Neutral antisite platinum on the niobium sublattice (Pt_{Nb}) in Nb2Pt9Au (space group P4/mmm) (24-atom cell) was studied in r²SCAN, where its mean outward shift of the defect site's first shell of neighbours equals 0.024 Å and its largest shift of a host atom equals 0.103 Å.
Within HSE, Ag3CuAl2 (110) (space group P4mm) (6.4 Å film) is found to have a calculated band gap of 0.00 eV.